Simulation summary

According to r2SCAN, an O atom (bonded to 3 In; 3.28 Å from the defect) at an O vacancy holding one H (charge +1; as H on metal; the missing O was bonded to 1 In and 2 Ga; nearest metals Ga at 1.9 Å, In at 2.3 Å, Ga at 2.8 Å, In at 3.5 Å and In at 3.6 Å) in amorphous In-Ga oxide (In:Ga = 1:1) (remark: such values missed their lab check; a learned potential made the glass) has a quadrupole coupling C_Q of ¹⁷O of -3.73 MHz and a field-gradient asymmetry η of 0.83.
According to HSE06, a Pt-for-Al substitution in cubic aluminum antimonide (chemical potentials referenced to the elemental phases) (remark: a hybrid suits this metal reservoir poorly; not checked against measurements) has a formation energy with Fermi level in mid gap of 1.39 eV, a most stable charge with Fermi level in mid gap of -1 e, a formation energy with Fermi level at valence band top (charge +1) of 1.33 eV, a formation energy with Fermi level at valence band top (charge 0) of 1.60 eV, a formation energy with Fermi level at valence band top (charge -1) of 2.27 eV and a formation energy with Fermi level at valence band top (charge -2) of 3.49 eV.
According to DD-PBE0 on HSE06 geometries, the C–La complex (C(O)–La(Hf)) in ordered Hf0.5Zr0.5O2 (Pc, monoclinic) (polar orthorhombic phase, Hf and Zr in alternate (001) planes, charge 0, spin 1/2, on the O site with 2 Hf and 2 Zr at a mean 2.19 Å, about C1 symmetry, nucleus: Zr with 6 O at 2.05 to 2.18 Å and 1 C at 2.59 Å, 2.59 Å from the atom with the most spin) (remark: this charge is never the stable one; the isotropic part lacks core polarization) has an axial ⁹¹Zr hyperfine coupling b (A∥ = a + 2b) of -8.86 MHz.
At the r2SCAN level, Ag on Zn's site next to a vacancy of O in wurtzite ZnO (P63mc) (net spin 0 μB at charge +1 and 1 μB at charge 0) (remark: one charge is never the lowest (negative U); such barriers missed their lab check, and real ones can be far lower) shows a classical capture barrier from the configuration-coordinate curves (electron capture at charge +1) of 0.02 eV, a Marcus capture barrier (electron capture at charge +1) of 0.01 eV, a classical capture barrier from the configuration-coordinate curves (hole capture at charge 0) of 0.00 eV and a Marcus capture barrier (hole capture at charge 0) of 0.01 eV.
At the PBEsol level, H at an interstitial site in zinc-blende gallium antimonide (F-43m, cubic) (in the q = +1 charge state) (remark: its small supercell probably lowers the symmetry; the host's gap nearly or wholly closes in this functional; rough, as an atom is too loosely held to be harmonic) shows an on-site force constant of H (softest direction) of 0.3 eV/Å², an on-site force constant of H (intermediate direction) of 0.3 eV/Å² and an on-site force constant of H (stiffest direction) of 11.2 eV/Å².
At the HSE06 on r2SCAN geometries level, Na replacing Al at an edge-type threading dislocation with an a-type Burgers vector in hexagonal aluminum nitride (AlN) (P63mc, hexagonal) (Burgers vector 1/3⟨11-20⟩, line along [0001], glide plane (1-100), core structure: 4 ring, one defect per 10.0 Å of line) (remark: not checked against measurements) shows a most stable charge state (at the core, Fermi level at mid-gap) of -2 e, a most stable charge state (in the bulk, Fermi level at mid-gap) of -2 e, a transition level above the bulk valence band (0/-1, at the core) of 1.52 eV, a transition level above the bulk valence band (-1/-2, at the core) of 2.10 eV, a transition level above the bulk valence band (+1/-1, in the bulk) of 1.16 eV and a transition level above the bulk valence band (-1/-2, in the bulk) of 1.83 eV.
According to optB88-vdW//rev-vdW-DF2, atomic N coadsorbed with 4.9 preadsorbed C2H5 per nm² on Ru(0001) (surface cell area 1.02 nm²) (remark: the same calculation in rev-vdW-DF2 missed its lab check on clean surfaces; the layer has a lower arrangement that the search missed; the search may have missed a lower arrangement of the layer) has a formation energy (against NH3(g) and H2(g)) of -0.33 eV and a change in adsorption energy from the clean surface (positive if weaker) of 0.05 eV.
According to r2SCAN, Ni at the Σ3 (112)[1-10] symmetric tilt grain boundary in fcc Al (substituting for Al 1.1 Å from the boundary plane, one solute atom per 0.78 nm²) (remark: this method missed its lab check; may depend on the cell's size) has a segregation energy from a substitutional site in bulk Al (negative if bound) of -0.19 eV.
According to r2SCAN, BAs (F-43m) (under a constant hydrostatic pressure of 8 GPa, in shear on (111) along [11-2], other stresses relaxed, stress and strain counted from the hydrostatic state) has a volume change (at 21% shear strain) of -0.4 %, a volume change (at 24.5% shear strain) of -0.7 %, a volume change (at 28% shear strain) of -1.1 %, a volume change (at 31.5% shear strain) of -1.4 %, a volume change (at 35% shear strain) of -1.9 % and a volume change (at 38.5% shear strain) of -2.2 %.
At the r2SCAN level, a Ti-for-In substitution in cubic indium phosphide (F-43m, cubic) (in the q = +1 charge state) shows a Bader charge of P (mean over 4 atoms 2.4 Å from the defect's centre) of -0.98 e and a Bader charge of In (mean over 12 atoms 4.2 Å from the defect's centre) of 0.82 e.
At the ωB97X-D3(BJ) level, the gas-phase ligand exchange V(N(CH3)2)4 + Si2H6 → VH(N(CH3)2)3 + CH3N(CH3)SiH2SiH3 shows a V-H distance (new bond in the first product) of 1.66 Å, a V-H Mayer bond order (new bond in the first product) of 0.94, a Hirshfeld charge on the V in the first product of 0.36 e, a Si-N distance (new bond in the second product) of 1.72 Å, a Si-N Mayer bond order (new bond in the second product) of 1.12 and a Hirshfeld charge on the Si at the reaction site in the second product of 0.26 e.
At the LAK on r2SCAN geometries level, an In atom (bonded to 5 O; to 6 O without the defect; 2.13 Å from the defect) at an O vacancy with one H 3.4 Å away (charge -1; as H on metal; the missing O was bonded to 1 In, 1 Ga and 2 Zn; the metals nearest to the vacant site are In at 1.4 Å, In at 2.1 Å, In at 2.1 Å, Zn at 3.0 Å and Ga at 3.4 Å) in amorphous In-Ga-Zn oxide (In:Ga:Zn = 4:2:3) (remark: such values missed their lab check, which had only other elements; a learned potential made the glass; metals trap two of the electrons, and in HSE06 such forms are almost never as stable as charge +1; the sign means little, as η is near 1) shows a quadrupole coupling C_Q of ¹¹⁵In of 245 MHz.